First-principles data

With hybrid DFT (HSE06), we obtain for Y2GeI2 in R-3m a calculated VBM–CBM gap of 0.57 eV.
With r²SCAN+rVV10, we obtain for ZnInGaS4 in I-4 a calculated VBM–CBM gap of 2.46 eV.
With hybrid DFT (HSE06), we obtain for CsCu(OH)2 in P21/c a calculated VBM–CBM gap of 4.41 eV.
With r²SCAN+rVV10, we obtain for NiNb2Se6 in P-3m1 a calculated VBM–CBM gap of 0.00 eV.
With hybrid DFT (HSE06), we obtain for Rb2Pt3S4 in Fmmm a calculated VBM–CBM gap of 2.42 eV.
Calculations on SnGeS4 in C2/m with hybrid DFT (HSE06) yield a calculated VBM–CBM gap of 1.92 eV.
With DFT (r2SCAN), we obtain for ZnBeS2 in I-42d a calculated VBM–CBM gap of 3.56 eV.
Calculations on Sc2Ru in I4/mmm with DFT-PBE yield a calculated VBM–CBM gap of 0.00 eV.
With hybrid DFT (HSE06), we obtain for TlZnGaS4 in I-4 a calculated VBM–CBM gap of 2.11 eV.
Calculations on CdSn2Cl6 in R-3m with r²SCAN+rVV10 yield a calculated VBM–CBM gap of 2.60 eV.
With DD-RSH-CAM with spin-orbit coupling, we obtain for CdCl2-type CdBr2 a calculated VBM–CBM gap of 5.21 eV. When CdBr2 (R-3m) is measured, the band gap is 4.5 eV.
Calculations on HgCd2Br4Cl2 in R-3m with hybrid DFT (HSE06) yield a calculated VBM–CBM gap of 3.15 eV.
Calculations on Cs3ScICl5 in C2/c with hybrid DFT (HSE06) yield a calculated VBM–CBM gap of 4.34 eV.
Calculations on TaS2Cl2 in C2/m with hybrid DFT (HSE06) yield a calculated VBM–CBM gap of 2.25 eV.
Calculations on CsNbF6 in R-3 with DD-r²SCANH with spin-orbit coupling yield a calculated VBM–CBM gap of 10.93 eV.
Calculations on NaYTa2N4 in P2/m with DFT-PBE yield a calculated VBM–CBM gap of 0.00 eV.